compound	space group	case	functional	remark	net spin moment of the cell [μB]	largest spin moment on one atom [μB]
barium strontium titanium oxide (BaSrTi2O6)	Pm	point defect P(O) (site 4 of 4), 1/18 substitution	PBEsol	doubtful	0.500	0.159
YScAlN3	P3m1	neutral Sc vacancy, 24-atom cell	r²SCAN	doubtful	2.958	0.294